ordered PbS$_{0.5}$Te$_{0.5}$ [#160], -0.5% biaxial strain in the (0001) plane; r2SCAN meta-GGA; directionally averaged hole effective mass (harmonic mean): 0.157 m₀; strain energy: 0.366 meV atom⁻¹; half-trace of the in-plane stress tensor (compression negative): -0.366 GPa
Zn$_{2}$In$_{2}$N$_{2}$SO [#6]; r2SCAN meta-GGA; atomic volume: 15.7 Å³/atom
ordered LuTa$_{0.5}$Nb$_{0.5}$O$_{4}$ [#3], on the lattice of Gd2TaNbO8; DFT (PBEsol); median of the energy distribution of optical transitions: 7.875 eV
ordered Ga$_{0.2}$Al$_{0.8}$As$_{0.8}$Sb$_{0.2}$ [#119]; PET-OMat-S (machine-learned potential); G$_{VRH}$: 36.18 GPa; isotropic Young's modulus in the Voigt–Reuss–Hill (VRH) scheme: 90.75 GPa; elastic modulus C$_{11}$: 116.1 GPa; elastic modulus C$_{12}$: 23.70 GPa; elastic modulus C$_{13}$: 44.87 GPa; elastic modulus C$_{33}$: 94.04 GPa
NbMoSe$_{4}$ [#35]; HSE06 hybrid DFT; near-Fermi-level density of states (DOS, window half-width ≈ 0.2 eV): 0.324 states/eV per atom
Ta$_{5}$CoRu$_{5}$Pt [#44]; r2SCAN meta-GGA; ΔE$_{f}$: -0.37 eV/atom
PtAgCuAl [#47], +0.75% shear strain between [010] and [100]; r2SCAN meta-GGA; computed band gap: 0.00 eV
RhCo$_{2}$Ru$_{2}$Al$_{5}$ [#123]; TM; ΔE$_{f}$: -0.71 eV/atom
LuSF [#129]; HSE06 hybrid DFT; computed smallest valence-to-conduction band gap at the same k-point: 2.338 eV; G$_{VRH}$: 61.18 GPa; isotropic Young's modulus in the Voigt–Reuss–Hill (VRH) scheme: 156.3 GPa; elastic modulus C$_{11}$: 193.5 GPa; elastic modulus C$_{12}$: 83.69 GPa; elastic modulus C$_{13}$: 77.45 GPa
BSe [#164]; r2SCAN+D4; atomic volume: 16.5 Å³/atom
ordered Zr$_{0.25}$Ti$_{0.75}$Si$_{0.75}$Ge$_{0.25}$ [#6]; LAK (remark: doubtful: it includes the strain energy of another functional's geometry); ΔE$_{f}$: -0.69 eV/atom
ZrFeOs$_{2}$B$_{2}$ [#65], spins up-up-down; r2SCAN meta-GGA; near-Fermi-level density of states (DOS, window half-width ≈ 0.4 eV): 0.437 states/eV per atom; spin polarization near the Fermi level: -6.86 %; maximum atom-resolved spin moment: 2.061 Bohr magnetons